formula & system & method & longest K–X distance (X = first-shell neighbor) [Å] & volume change [%] \\
\hline
lisitsynite (KBSi$_{2}$O$_{6}$) & under 4.5 GPa & r²SCAN & 2.589 & -6.135 \\